Calculated properties

CsPbCl2Br [P4/mmm], -3% uniaxial strain along [100], other dimensions held by SevenNet-l3i5 (machine-learned potential) => E(ε) − E(0) 5.519 meV/atom, uniaxial stress (tension positive) -1.571 GPa